Compound	Case	Functional	Share of the mode's kinetic energy (on an N 1.55 Å from the defect's B)
alpha-GaN	beryllium-boron pair (Be_{i}–B_{Ga}), charge +2, Cs symmetry, local vibrational mode: the 7th highest of 13, mostly of atoms other than the defect's B and Be, in a phonon gap	r2SCAN	0.03